amorphous InGaZnO4 of low density (5.53 g/cm³), nearest metal to an H on metal at an O vacancy holding one H (charge +1) by LAK on r²SCAN geometries (remark: such values missed their lab check; a learned potential made the glass; some sites include a lasting rearrangement of the glass) -> ⁷¹Ga QCC magnitude (C_Q), max. of 14 sites where the metal is Ga 30.2 MHz, 1σ width of the distribution of ⁷¹Ga quadrupolar coupling magnitudes C_Q over 14 sites where that atom is gallium 6.6 MHz, size of the quadrupole coupling C_Q of ⁷¹Ga (mean over the 11 sites where it's bonded to 3 O and 1 H) 17.4 MHz, size of the quadrupole coupling C_Q of ⁷¹Ga (mean over the 3 sites where it's bonded to 4 O and 1 H) 17.5 MHz